Calculated properties

compound, space group, method, remark, net moment [μB/atom]
BaIr, R-3m, vdW-DF, doubtful, 0.0
MnSn2, "Pnnm, #58", GGA-PBEsol, not the ground state, 0.9